When Ra$_{2}$CaC$_{6}$O$_{6}$N$_{6}$ [R$\bar{3}$, #148] is calculated with DFT (r2SCAN), the C 2p orbital occupancy per atom is 1.8, the occupied C 2p band centre relative to the VBM is -5.82 eV, the O 2p orbital occupancy per atom is 4.9, the occupied O 2p band centre relative to the VBM is -2.61 eV, the N 2p orbital occupancy per atom is 3.9 and the occupied N 2p band centre relative to the VBM is -2.89 eV.
When YbAuBi [P6$_{3}$mc, #186] is calculated with r2SCAN+rVV10, the Yb 5d orbital occupancy per atom is 1.8, the Yb 4f orbital occupancy per atom is 13.8, the centre of gravity of the occupied Yb 4f states with respect to the Fermi energy is -0.48 eV, the Au 5d orbital occupancy per atom is 9.6, the centre of gravity of the occupied Au 5d states with respect to the Fermi energy is -5.51 eV and the Bi 6s orbital occupancy per atom is 1.6.
We ran r2SCAN+rVV10 on KUOS$_{2}$ [P2$_{1}$/m, #11] and found that its O 2p orbital occupancy per atom is 4.4, its occupied O 2p band centre relative to the VBM is -3.69 eV, its S 3p orbital occupancy per atom is 4.5 and its occupied S 3p band centre relative to the VBM is -2.16 eV.
We ran DFT (r2SCAN) on CaRh$_{3}$GaGe [P$\bar{6}$m2, #187] and found that its Ge 4s orbital occupancy per atom is 1.4, its centre of gravity of the occupied Ge 4s states with respect to the Fermi energy is -9.42 eV, its Ge 4p orbital occupancy per atom is 2.7 and its centre of gravity of the occupied Ge 4p states with respect to the Fermi energy is -3.89 eV.
When Ag6Cl5F [C2/m] is calculated with DFT (r2SCAN), the Ag 4d orbital occupancy per atom is 9.9, the occupied Ag 4d band centre relative to the VBM is -2.15 eV, the Cl 3p orbital occupancy per atom is 5.6, the occupied Cl 3p band centre relative to the VBM is -3.46 eV, the F 2p orbital occupancy per atom is 5.7 and the occupied F 2p band centre relative to the VBM is -3.89 eV.
We ran DFT (r2SCAN) on NbCoRhPd [Pmmm, #47] and found that its Pd 4d orbital occupancy per atom is 9.1 and its centre of gravity of the occupied Pd 4d states with respect to the Fermi energy is -4.06 eV.
We ran DFT (r2SCAN) on Nb$_{2}$PtGa [Pmmm, #47] and found that its Nb 4d orbital occupancy per atom is 4.3, its centre of gravity of the occupied Nb 4d states with respect to the Fermi energy is -2.45 eV, its Pt 5d orbital occupancy per atom is 8.8, its centre of gravity of the occupied Pt 5d states with respect to the Fermi energy is -4.19 eV, its Ga 4s orbital occupancy per atom is 1.0 and its centre of gravity of the occupied Ga 4s states with respect to the Fermi energy is -7.27 eV.
When CaNb$_{10}$O$_{18}$ [Pc, #7] is calculated with DFT (r2SCAN), the Nb 4d orbital occupancy per atom is 3.1, the occupied Nb 4d band centre relative to the VBM is -3.89 eV, the O 2p orbital occupancy per atom is 4.9 and the occupied O 2p band centre relative to the VBM is -5.12 eV.
We ran DFT (r2SCAN) on Pd$_{6}$Si [Cmcm, #63] and found that its Pd 4d orbital occupancy per atom is 9.3, its centre of gravity of the occupied Pd 4d states with respect to the Fermi energy is -2.66 eV, its Si 3p orbital occupancy per atom is 2.5 and its centre of gravity of the occupied Si 3p states with respect to the Fermi energy is -4.82 eV.
When Ag$_{2}$CuTeS$_{4}$ [I$\bar{4}$, #82] is calculated with DFT (r2SCAN), the Ag 4d orbital occupancy per atom is 9.8, the centre of gravity of the occupied Ag 4d states with respect to the Fermi energy is -3.70 eV, the Cu 3d orbital occupancy per atom is 9.6, the centre of gravity of the occupied Cu 3d states with respect to the Fermi energy is -2.38 eV, the Te 5s orbital occupancy per atom is 1.9 and the centre of gravity of the occupied Te 5s states with respect to the Fermi energy is -12.43 eV.
We ran r2SCAN+U on K$_{3}$Zn$_{2}$NiF$_{9}$ [P$\bar{3}$m1, #164] and found that its K 3p orbital occupancy per atom is 6.0, its occupied K 3p band centre relative to the VBM is -10.93 eV, its Zn 3d orbital occupancy per atom is 10, its occupied Zn 3d band centre relative to the VBM is -3.50 eV, its Ni 3d orbital occupancy per atom is 8.1 and its occupied Ni 3d band centre relative to the VBM is -1.89 eV.
When Zr$_{4}$NbNi$_{4}$P$_{4}$ [I4/m, #87] is calculated with DFT (r2SCAN), the P 3p orbital occupancy per atom is 3.8 and the centre of gravity of the occupied P 3p states with respect to the Fermi energy is -4.79 eV.
When Ti$_{3}$Ge [I$\bar{4}$, #82] is calculated with DFT (r2SCAN), the Ti 3d orbital occupancy per atom is 2.9, the centre of gravity of the occupied Ti 3d states with respect to the Fermi energy is -1.15 eV, the Ge 4s orbital occupancy per atom is 1.4, the centre of gravity of the occupied Ge 4s states with respect to the Fermi energy is -9.08 eV, the Ge 4p orbital occupancy per atom is 3.4 and the centre of gravity of the occupied Ge 4p states with respect to the Fermi energy is -2.93 eV.
We ran DFT (r2SCAN) on Rb$_{2}$MgH$_{3}$F [Immm, #71] and found that its Rb 4p orbital occupancy per atom is 6.0, its occupied Rb 4p band centre relative to the VBM is -10.18 eV, its H 1s orbital occupancy per atom is 1.7, its occupied H 1s band centre relative to the VBM is -1.08 eV, its F 2p orbital occupancy per atom is 5.9 and its occupied F 2p band centre relative to the VBM is -4.46 eV.
When Ca$_{2}$YBiO$_{6}$ [R3, #146] is calculated with DFT (r2SCAN), the Y 4d orbital occupancy per atom is 1.2, the occupied Y 4d band centre relative to the VBM is -1.84 eV, the Bi 6s orbital occupancy per atom is 1.0, the occupied Bi 6s band centre relative to the VBM is -7.96 eV, the Bi 6p orbital occupancy per atom is 1.1 and the occupied Bi 6p band centre relative to the VBM is -3.33 eV.
When Fe4SnSb12 [Im-3] is calculated with DFT (r2SCAN), the Fe 3d orbital occupancy per atom is 6.9, the centre of gravity of the occupied Fe 3d states with respect to the Fermi energy is -2.00 eV, the Sn 5s orbital occupancy per atom is 1.9, the centre of gravity of the occupied Sn 5s states with respect to the Fermi energy is -6.57 eV, the Sn 5p orbital occupancy per atom is 2.0 and the centre of gravity of the occupied Sn 5p states with respect to the Fermi energy is -3.72 eV.
When Ba$_{3}$Sr$_{2}$Pt [Immm, #71] is calculated with DFT (r2SCAN), the Ba 5p orbital occupancy per atom is 6.0, the centre of gravity of the occupied Ba 5p states with respect to the Fermi energy is -14.32 eV, the Pt 5d orbital occupancy per atom is 9.5 and the centre of gravity of the occupied Pt 5d states with respect to the Fermi energy is -3.04 eV.
We ran DFT (r2SCAN) on Y$_{3}$Pd$_{3}$Ag$_{2}$ [P6$_{3}$/mcm, #193] and found that its Y 4d orbital occupancy per atom is 1.9, its centre of gravity of the occupied Y 4d states with respect to the Fermi energy is -2.20 eV, its Pd 4d orbital occupancy per atom is 9.3, its centre of gravity of the occupied Pd 4d states with respect to the Fermi energy is -3.27 eV, its Ag 4d orbital occupancy per atom is 9.8 and its centre of gravity of the occupied Ag 4d states with respect to the Fermi energy is -4.81 eV.
We ran DFT (r2SCAN) on Y$_{2}$CrPt$_{3}$Si$_{4}$ [P$\bar{4}$m2, #115] and found that its Si 3p orbital occupancy per atom is 3.0 and its centre of gravity of the occupied Si 3p states with respect to the Fermi energy is -4.06 eV.
When Cd2TeSe [P-4m2] is calculated with r2SCAN+rVV10, the Se 4p orbital occupancy per atom is 5.2 and the occupied Se 4p band centre relative to the VBM is -2.28 eV.
We ran DFT (r2SCAN) on LaAuO3 [Pbcm] and found that its La 5d orbital occupancy per atom is 1.1, its occupied La 5d band centre relative to the VBM is -2.88 eV, its La 4f orbital occupancy per atom is 0.2, its occupied La 4f band centre relative to the VBM is -1.66 eV, its Au 5d orbital occupancy per atom is 8.7 and its occupied Au 5d band centre relative to the VBM is -4.03 eV.
When Ca$_{3}$Cd(CO$_{3}$)$_{4}$ [R32, #155] is calculated with DFT (r2SCAN), the Cd 4d orbital occupancy per atom is 10, the occupied Cd 4d band centre relative to the VBM is -6.63 eV, the C 2p orbital occupancy per atom is 1.4, the occupied C 2p band centre relative to the VBM is -5.79 eV, the O 2p orbital occupancy per atom is 4.9 and the occupied O 2p band centre relative to the VBM is -3.01 eV.
When SrLaMgTaO$_{6}$ [Pc, #7] is calculated with DFT (r2SCAN), the La 5d orbital occupancy per atom is 1.2, the occupied La 5d band centre relative to the VBM is -2.31 eV, the La 4f orbital occupancy per atom is 0.2, the occupied La 4f band centre relative to the VBM is -1.34 eV, the Ta 5d orbital occupancy per atom is 2.3 and the occupied Ta 5d band centre relative to the VBM is -3.19 eV.
When AgPdInO4 [Imma] is calculated with DFT (r2SCAN), the In 5p orbital occupancy per atom is 0.7, the occupied In 5p band centre relative to the VBM is -4.15 eV, the O 2p orbital occupancy per atom is 4.9 and the occupied O 2p band centre relative to the VBM is -3.63 eV.